Computed values

MoRu₂, (0001) slab, ca. 13 Å thick, outermost ruthenium exchanged for cobalt; PBEsol+SOC; DOS near E_F (about ±0.2 eV) 1.131 states/eV per atom; highest spin magnetic moment among all atomic sites 0.794 Bohr magnetons; maximum absolute m_orb over all atomic sites 0.060 Bohr magnetons